Computed values

Crystal & Symmetry & Method & Volume [Å³ per atom] \\
\hline
Sr4SnS5 & I4/m & PET-OMat-S (machine-learned potential) & 27.4 \\
Sc5SiS5 & C2/m, #12 & DFT (PBEsol) & 19.0 \\